crystal, space group, case, functional, result
Zn2Be3Te5, No. 119, -, DFT (PBEsol), calculated bandgap 1.78 eV
nickel metasilicate, No. 148, "-2.25% [0001] uniaxial strain, lateral dimensions fixed", rigid-ion Morse (force field), lowest q = 0 optical phonon frequency ν_opt (minus sign if imaginary) 182.4 cm-1
ordered Mg0.2Cd0.8Se, No. 82, -, r²SCAN+SOC, cell volume per atom 28.3 Å³ per atom
V3Cu2, No. 139, -, PET-MAD-S 1.6 (machine-learned potential), formation energy per atom 0.02 eV/atom